a PtO2/CdPSe3 van der Waals heterostructure was studied in HSE06 with r²SCAN's spin-orbit shift, where its calculated band gap E_g of the bottom layer equals 2.37 eV and its calculated band gap E_g of the top layer equals 3.43 eV.
a PbFI/ZrNBr van der Waals heterostructure was studied in HSE06 with r²SCAN's spin-orbit shift, where its calculated band gap E_g of the bottom layer equals 2.58 eV and its calculated band gap E_g of the top layer equals 2.77 eV.
Within HSE06 with r²SCAN's spin-orbit shift, a WS2/WSeS van der Waals heterostructure is found to have a calculated band gap E_g of the bottom layer of 1.90 eV and a calculated band gap E_g of the top layer of 2.04 eV.
Within HSE06 with r²SCAN's spin-orbit shift, a SnSe2/PtSe2 van der Waals heterostructure is found to have a calculated band gap E_g of the bottom layer of 1.74 eV and a calculated band gap E_g of the top layer of 1.45 eV.
a HfSSe/HfSeS van der Waals heterostructure was studied in HSE06 with r²SCAN's spin-orbit shift, where its calculated band gap E_g of the bottom layer equals 1.41 eV and its calculated band gap E_g of the top layer equals 1.41 eV.
TeO2 on BiTeBr was studied in HSE06 with r²SCAN's spin-orbit shift, where its calculated band gap E_g of the bottom layer equals 1.41 eV and its calculated band gap E_g of the top layer equals 3.67 eV.
a ZrS2/MgAl2S4 van der Waals heterostructure was studied in HSE06 with r²SCAN's spin-orbit shift, where its calculated band gap E_g of the bottom layer equals 3.02 eV and its calculated band gap E_g of the top layer equals 1.98 eV.
Within HSE06 with r²SCAN's spin-orbit shift, a BiITe/antimonene van der Waals heterostructure is found to have a calculated band gap E_g of the bottom layer of 1.47 eV and a calculated band gap E_g of the top layer of 1.17 eV.
Within HSE06 with r²SCAN's spin-orbit shift, a Sb2Te3/MoS2 van der Waals heterostructure is found to have a calculated band gap E_g of the bottom layer of 2.07 eV and a calculated band gap E_g of the top layer of 0.718 eV.
Within HSE06 with r²SCAN's spin-orbit shift, a PtSeS/WTe2 van der Waals heterostructure (remark: unreliable, as it has next to no gap) is found to have a calculated band gap E_g of the bottom layer of 1.14 eV and a calculated band gap E_g of the top layer of 2.11 eV.
a HfSSe/PtSeTe van der Waals heterostructure was studied in HSE06 with r²SCAN's spin-orbit shift (remark: unreliable, as it has next to no gap), where its calculated band gap E_g of the bottom layer equals 1.13 eV and its calculated band gap E_g of the top layer equals 1.41 eV.
GaGeTe on GaSe was studied in HSE06 with r²SCAN's spin-orbit shift, where its calculated band gap E_g of the bottom layer equals 2.98 eV and its calculated band gap E_g of the top layer equals 1.58 eV.
Within HSE06 with r²SCAN's spin-orbit shift, a PtO2/GaS van der Waals heterostructure is found to have a calculated band gap E_g of the bottom layer of 3.30 eV and a calculated band gap E_g of the top layer of 3.43 eV.
Within HSE06 with r²SCAN's spin-orbit shift, a MoSSe/MoSe2 van der Waals heterostructure is found to have a calculated band gap E_g of the bottom layer of 1.79 eV and a calculated band gap E_g of the top layer of 1.94 eV.
a WTeSe/MoSe2 van der Waals heterostructure was studied in HSE06 with r²SCAN's spin-orbit shift, where its calculated band gap E_g of the bottom layer equals 1.79 eV and its calculated band gap E_g of the top layer equals 1.49 eV.
a ZrS2/MoxW1−xSe2 (x = 0.5) van der Waals heterostructure was studied in HSE06 with r²SCAN's spin-orbit shift, where its calculated band gap E_g of the bottom layer equals 1.76 eV and its calculated band gap E_g of the top layer equals 1.98 eV.
a MoxW1−xS2 (x = 0.25)/MoS2 van der Waals heterostructure was studied in HSE06 with r²SCAN's spin-orbit shift, where its calculated band gap E_g of the bottom layer equals 2.07 eV and its calculated band gap E_g of the top layer equals 2.05 eV.
Within HSE06 with r²SCAN's spin-orbit shift, a HfNCl/SnS2 van der Waals heterostructure is found to have a calculated band gap E_g of the bottom layer of 2.46 eV and a calculated band gap E_g of the top layer of 3.37 eV.
a BiTeCl/TeO2 van der Waals heterostructure was studied in HSE06 with r²SCAN's spin-orbit shift, where its calculated band gap E_g of the bottom layer equals 3.67 eV and its calculated band gap E_g of the top layer equals 1.54 eV.
Within HSE06 with r²SCAN's spin-orbit shift, an In2Se3-oct/MoO3 van der Waals heterostructure (remark: unreliable, as it has next to no gap) is found to have a calculated band gap E_g of the bottom layer of 3.04 eV and a calculated band gap E_g of the top layer of 1.50 eV.
MoTeS on Mo0.25W0.75Te2 was studied in HSE06 with r²SCAN's spin-orbit shift (remark: unreliable, as it has next to no gap), where its calculated band gap E_g of the bottom layer equals 1.22 eV and its calculated band gap E_g of the top layer equals 1.49 eV.
a SiH/SnS2 van der Waals heterostructure was studied in HSE06 with r²SCAN's spin-orbit shift (remark: unreliable, as it has next to no gap), where its calculated band gap E_g of the bottom layer equals 2.46 eV and its calculated band gap E_g of the top layer equals 2.91 eV.
a CdI2/In2Se3-oct van der Waals heterostructure was studied in HSE06 with r²SCAN's spin-orbit shift, where its calculated band gap E_g of the bottom layer equals 1.50 eV and its calculated band gap E_g of the top layer equals 3.12 eV.
Within HSE06 with r²SCAN's spin-orbit shift, a WS2/ZrS2 van der Waals heterostructure is found to have a calculated band gap E_g of the bottom layer of 1.98 eV and a calculated band gap E_g of the top layer of 2.04 eV.
Within HSE06 with r²SCAN's spin-orbit shift, a HfS3/HfSeS van der Waals heterostructure is found to have a calculated band gap E_g of the bottom layer of 1.41 eV and a calculated band gap E_g of the top layer of 1.94 eV.
an In2Se3-oct/GeS van der Waals heterostructure was studied in HSE06 with r²SCAN's spin-orbit shift (remark: unreliable, as it has next to no gap), where its calculated band gap E_g of the bottom layer equals 2.38 eV and its calculated band gap E_g of the top layer equals 1.50 eV.
Within HSE06 with r²SCAN's spin-orbit shift, a SnSe2/GaSe van der Waals heterostructure is found to have a calculated band gap E_g of the bottom layer of 2.98 eV and a calculated band gap E_g of the top layer of 1.45 eV.
Within HSE06 with r²SCAN's spin-orbit shift, a PtS2/WTe2 van der Waals heterostructure is found to have a calculated band gap E_g of the bottom layer of 1.14 eV and a calculated band gap E_g of the top layer of 2.62 eV.
Within HSE06 with r²SCAN's spin-orbit shift, a HfSeS/MoS2 van der Waals heterostructure is found to have a calculated band gap E_g of the bottom layer of 2.07 eV and a calculated band gap E_g of the top layer of 1.41 eV.
Within HSE06 with r²SCAN's spin-orbit shift, In2Se3-oct on GaS is found to have a calculated band gap E_g of the bottom layer of 3.30 eV and a calculated band gap E_g of the top layer of 1.50 eV.
a PtS2/SnS van der Waals heterostructure was studied in HSE06 with r²SCAN's spin-orbit shift, where its calculated band gap E_g of the bottom layer equals 2.13 eV and its calculated band gap E_g of the top layer equals 2.62 eV.
a PtSeS/MoTe2 van der Waals heterostructure was studied in HSE06 with r²SCAN's spin-orbit shift, where its calculated band gap E_g of the bottom layer equals 1.37 eV and its calculated band gap E_g of the top layer equals 2.11 eV.